Calculated properties

Q: What does r²SCAN give for the (001) surface of Th4ZrAgIn2 (space group I4/mcm)?
A: The surface energy is 1.19 J/m2.

Task: estimate the r²SCAN result for a Ni6RuZn(112) slab (space group No. 123).
Answer: surface energy 2.06 J/m2

Task: estimate the r²SCAN+rVV10 result for the (2-1-12) surface of Sr2CaF6 (space group P3112).
Answer: surface energy 0.65 J/m2

Q: What does r²SCAN give for a CdZrSn5O13(10-1) slab (space group No. 12)?
A: The surface energy is 1.26 J/m2.

Task: estimate the GGA-PBEsol result for a KZr2O2N(0001) slab (space group No. 186).
Answer: surface energy 0.43 J/m2

Q: What does r²SCAN give for a CoAlO3(100) slab (space group No. 33) (nonmagnetic calculation) (remark: may be polar)?
A: The surface energy is 2.72 J/m2.

Q: What does r²SCAN give for a Cu27Se16(101) slab (space group No. 3)?
A: The surface energy is 0.31 J/m2.

Task: estimate the r²SCAN result for the (22-41) surface of Ta4PtZn2 (space group P6/mmm).
Answer: surface energy 2.46 J/m2

Task: estimate the r²SCAN result for the (116) surface of Mn5Ga2Al (space group I4/mmm).
Answer: surface energy 1.53 J/m2

Q: What does r²SCAN+rVV10 give for a RaTiO3(211) slab (space group No. 221)?
A: The surface energy is 0.86 J/m2.

Q: What does r²SCAN+D4 give for a La3C12As2(0001) slab (space group No. 164)?
A: The surface energy is 0.19 J/m2.

Task: estimate the r²SCAN result for a Ti3Co4Ga(12-38) slab (space group No. 166).
Answer: surface energy 2.72 J/m2